First-principles data

PBEsol on HSE06 geometries predicts that interstitial F next to interstitial O in zinc-blende SiGe (space group F-43m) (an ordered alloy, charge 0, spin 1/2, about Cs symmetry, nucleus: Ge with 4 Si at 2.40 Å, 3.83 Å from the atom with the most spin) (remark: this charge is never the stable one; sensitive to the k-mesh) has a net spin on the atom (in its Voronoi cell) of 0.036 electrons.
DD-PBE0 on HSE06 geometries gives a Se dopant on a C site in 4H-silicon carbide (4H polytype, charge +1, spin 1/2, on the hexagonal site of C, about Cs symmetry, nucleus: Si with 4 C at 1.87 to 1.90 Å, 3.14 Å from the atom with the most spin, mean of 2 alike) a net spin on the atom (in its Voronoi cell) of 0.014 electrons.